{"formula": "cubic Cu (copper)", "sg": "Fm-3m, cubic", "case": "isolated 1.79 nm thick (100) slab, 10-atomic-layer film with current flowing along [011] at 300 K", "xc": "PBEsol on rescaled r2SCAN geometries", "remark": "not checked against measurements", "ballistic conductance per width (Fermi level shifted by -0.2 eV) [G₀/nm]": 25.6, "ballistic conductance per width (Fermi level shifted by -0.1 eV) [G₀/nm]": 26.1, "ballistic conductance per width (Fermi level shifted by +0.1 eV) [G₀/nm]": 27.5, "ballistic conductance per width (Fermi level shifted by +0.2 eV) [G₀/nm]": 27.8}
{"formula": "Ti(CH3NCH2)(N(CH3)2) adsorbed on Si-terminated TiSi(210) (axes b < c < a)", "xc": "rev-vdW-DF2", "net Bader charge on the adsorbate [e]": -0.06, "work function change on adsorption (one adsorbate per 0.97 nm²) [eV]": -1.09, "highest harmonic wavenumber of the adsorbate [cm-1]": 2999}
{"formula": "amorphous InGaZnO4 with 6.9 OH per nm²", "case": "tetrakis(dimethylamido)hafnium adsorbed, 1.16 nm² cell, gas at 10 Pa", "xc": "transition-state theory on ωB97M-V//r2SCAN+rVV10", "remark": "not checked against measurements; a lower, reacted state exists; one patch of a glass that a learned potential made; the slab has a lower form", "log10 of the equilibrium fractional coverage by the intact molecule, ignoring reactions (250 °C)": 0.0}
{"formula": "CH3CHNCH3 adsorbed on Al/Rh-terminated RhAl(110)", "xc": "rev-vdW-DF2", "zero-point energy change on adsorption [eV]": 0.04, "net Bader charge on the adsorbate [e]": -0.74, "work function change on adsorption (one adsorbate per 1.01 nm²) [eV]": -0.58, "highest harmonic wavenumber of the adsorbate [cm-1]": 3015}